{"formula": "Fe2OCl2", "sg": "Fddd", "xc": "HSE06 hybrid DFT", "largest magnitude of the magnetisation integrated over one Fe-centred atomic sphere [Bohr magnetons]": 3.36}
{"formula": "TlIn₂F₄", "sg": "P1", "xc": "r2SCAN meta-GGA", "ΔE_f [eV atom⁻¹]": -2.1}
{"formula": "Nb₂VAu", "sg": "P4/mmm", "xc": "r2SCAN meta-GGA", "DOS at E_F with SOC [per eV per atom]": 0.79}
{"formula": "Mn5Si3-type Y₅Si₃", "xc": "r2SCAN meta-GGA", "plasma frequency ω_p [eV]": 1.69, "r.m.s. Fermi speed [×10⁵ m/s]": 2.28, "ρ_0λ product [×10⁻¹⁶ Ω m²]": 42.5, "plasma frequency along the direction where it is lowest [eV]": 1.66, "maximum plasma frequency [eV]": 1.74, "resistivity–mean free path product along the best axis [×10⁻¹⁶ Ω m²]": 34.4}